| crystal | space group | experimental value | functional | remark | result |
|---|---|---|---|---|---|
| SSe3Sr4 | Pm-3m, no. 221 | - | GGA-PBE | - | ⟨ε∞⟩ 5.051; isotropically averaged refractive index n(λ → ∞) 2.247; Δn (ne − no) 0.000 |
| Al2AsP | P-4m2, no. 115 | - | GGA-PBEsol | doubtful | ⟨ε∞⟩ 8.909; isotropically averaged refractive index n(λ → ∞) 2.985 |
| GeO4Ti | Pnc2, no. 30 | - | GGA-PBEsol | - | ⟨ε∞⟩ 5.956 |
| zincblende AlAs | F-43m, no. 216 | electronic permittivity = 8.16 (sphalerite, extrapolated to high frequency), refractive index = 3.1 (zincblende, 300 K) | GGA-PBE | - | ⟨ε∞⟩ 9.540; isotropically averaged refractive index n(λ → ∞) 3.089; Δn (ne − no) 0.000 |
| HfO8Ti2Zr | Amm2, no. 38 | - | GGA-PBEsol | - | ⟨ε∞⟩ 6.849; isotropically averaged refractive index n(λ → ∞) 2.617 |
| InBN2 | P3m1 | - | GGA-PBEsol | doubtful | ⟨ε∞⟩ 8.118; isotropically averaged refractive index n(λ → ∞) 2.849 |
| Ag2AsK4Sb | Amm2, no. 38 | - | GGA-PBE | doubtful | ⟨ε∞⟩ 7.132; isotropically averaged refractive index n(λ → ∞) 2.671 |
| Ge3O8Ti | P3m1, no. 156 | - | GGA-PBEsol | - | ⟨ε∞⟩ 2.520; isotropically averaged refractive index n(λ → ∞) 1.587; Δn (ne − no) 0.000 |
| Al3GaIn2N6 | P31m, no. 157 | - | r²SCAN | - | ⟨ε∞⟩ 5.263; isotropically averaged refractive index n(λ → ∞) 2.294 |
| CuO2Sc | C2/m, no. 12 | - | GGA-PBEsol | - | ⟨ε∞⟩ 6.067; isotropically averaged refractive index n(λ → ∞) 2.463 |
| Ag4Br3Cl | P-43m, no. 215 | - | r²SCAN | - | ⟨ε∞⟩ 3.874; isotropically averaged refractive index n(λ → ∞) 1.968; Δn (ne − no) 0.000 |
| hexagonal Cl3La | - | electronic permittivity = 3.71 (hexagonal, single crystal, along c, IR reststrahlen reflection fit), refractive index = 1.9 (hexagonal) | r2SCAN+D3(BJ)-ATM | - | ⟨ε∞⟩ 3.583; isotropically averaged refractive index n(λ → ∞) 1.893; Δn (ne − no) 0.078 |